Simulation summary

Crystal & Space group & System & Theory & Adsorption energy of whole H2 in r2SCAN [eV] \\
\hline
La2O3 & P42/nmc, #137 & (101) surface & r2SCAN & -0.10 \\
Rh7Au5Be10 & Amm2, #38 & (001) surface & r2SCAN & -0.91 \\
RuNbO4 & P21/c, #14 & (10-3) surface & r2SCAN & -0.58 \\
ZrGe2 & Cmcm, #63 & (021) surface & r2SCAN & -0.11 \\
Ag3CrF6 & R-3c & (01-12) surface & r2SCAN & -0.24 \\
BaGa2Te2Se2 & Cccm & (011) surface & r2SCAN & -0.09 \\
BaZnO2 & P3121, #152 & (01-12) surface & r2SCAN & -0.11 \\
AgNb3S6 & P63/mcm, #193 & (0001) surface & r2SCAN & -0.35 \\
La2NiHfO6 & P21/c & (010) surface & r2SCAN & -0.11 \\
La2OSeF2 & P63/m, #176 & (11-20) surface & r2SCAN & -0.16 \\
GaRe2O6 & P-31m, #162 & (10-11) surface & r2SCAN & -0.24 \\
Ag2(AsF6)F & Fd-3m & (110) surface & r2SCAN & -0.33 \\